Simulation summary

* MnP-type NiSi: r²SCAN longest Ni–neighbour distance in the first coordination sphere 2.682 Å
* intermetallic NiAuIn (Imma), +1% uniaxial strain parallel to [010]: r²SCAN longest Ni–neighbour distance in the first coordination sphere 2.762 Å, average strain perpendicular to the loading direction -0.342 %
* Co2MnNiB2 (Fmm2, orthorhombic): r²SCAN longest Ni–neighbour distance in the first coordination sphere 2.713 Å
* NiPt2Au9 (C2/m), +3% biaxial strain in the (001) plane: r²SCAN longest Ni–neighbour distance in the first coordination sphere 2.951 Å, lattice strain Δd/d$_0$ of the (001) planes -3.752 %